{"compound": "InGa2Bi3", "space_group": "P3m1", "system": "+0.8% biaxial strain in the (0001) plane", "method": "DFT-r2SCAN", "density of states N(E) averaged over approximately EF ± 0.2 eV [states/eV per atom]": 0.077}
{"compound": "monoclinic PtMoSe4", "space_group": "P2/m, no. 10", "method": "DFT-PBE", "density of states N(E) averaged over approximately EF ± 0.2 eV [states/eV per atom]": 0.635}
{"compound": "rhombohedral Al2Au3Ni3", "space_group": "R3m, no. 160", "system": "under 20 GPa pressure", "method": "DFT-PBEsol", "density of states N(E) averaged over approximately EF ± 0.2 eV [states/eV per atom]": 0.490}
{"compound": "half-Heusler PtMgSb", "method": "DFT (LDA)", "density of states N(E) averaged over approximately EF ± 0.2 eV [states/eV per atom]": 0.403, "average vF [10⁵ m/s]": 8.178}
{"compound": "NbWC", "space_group": "P3m1", "system": "+1% uniaxial strain along [11-20], other dimensions held", "method": "DFT-r2SCAN", "density of states N(E) averaged over approximately EF ± 0.2 eV [states/eV per atom]": 0.345, "average vF [10⁵ m/s]": 6.590}
{"compound": "cubic TiRuSrBaO6", "space_group": "F-43m, no. 216", "method": "DFT-r2SCAN", "density of states N(E) averaged over approximately EF ± 0.2 eV [states/eV per atom]": 0.216, "electron spin polarization in an energy window around EF [%]": -100, "largest single-site spin moment (m_max) [μB]": 1.430}
{"compound": "rhombohedral NbTaCN", "space_group": "R3m, no. 160", "system": "+1.5% isotropic strain within the (11-20) plane", "method": "DFT (LDA)", "density of states N(E) averaged over approximately EF ± 0.2 eV [states/eV per atom]": 0.301, "average vF [10⁵ m/s]": 7.715, "E_strain [meV/atom]": 9.520, "half-trace of the in-plane stress tensor (compression negative) [GPa]": 9.346}
{"compound": "orthorhombic FeCaSr2O4", "space_group": "Pmmm, no. 47", "method": "DFT-PBEsol", "density of states N(E) averaged over approximately EF ± 0.2 eV [states/eV per atom]": 0.249, "electron spin polarization in an energy window around EF [%]": -29.29, "largest single-site spin moment (m_max) [μB]": 2.905}
{"compound": "PdAg3Co2Sn2", "space_group": "Pm", "method": "DFT-PBE", "density of states N(E) averaged over approximately EF ± 0.2 eV [states/eV per atom]": 0.740, "electron spin polarization in an energy window around EF [%]": -48.90, "largest single-site spin moment (m_max) [μB]": 1.559}
{"compound": "ThCr2Si2-type Fe2BaAs2", "system": "-0.75% isotropic strain within the (110) plane", "method": "DFT-PBE", "remark": "doubtful", "density of states N(E) averaged over approximately EF ± 0.2 eV [states/eV per atom]": 0.629, "E_strain [meV/atom]": 1.197, "half-trace of the in-plane stress tensor (compression negative) [GPa]": -1.212}
{"compound": "hexagonal MoVN2", "space_group": "P63/mmc, no. 194", "method": "revPBE", "density of states N(E) averaged over approximately EF ± 0.2 eV [states/eV per atom]": 0.426}
{"compound": "monoclinic TiZr2HfSi4", "space_group": "Pm, no. 6", "system": "+1.6% isotropic strain within the (100) plane", "method": "DFT-PBE", "density of states N(E) averaged over approximately EF ± 0.2 eV [states/eV per atom]": 0.267}